α-cristobalite SiO2(101) with a single-silanol density of 4.9 nm⁻², band of the O-H stretch of OH bonded to Hf (2 modes per cell) at the reacting site before the step O-Hf(NEtMe)(OH)2* + H2O → O-Hf(OH)3* + HNEtMe (earlier: Hf(NEtMe)4 binds at O-H and loses NEtMe as HNEtMe, then H2O replaces the grafted group's NEtMe with OH, releasing HNEtMe (twice)), 1.6 nm² surface cell / DFT (PBEsol) / ⟨d⟩ of the stretching bonds: 0.971 Å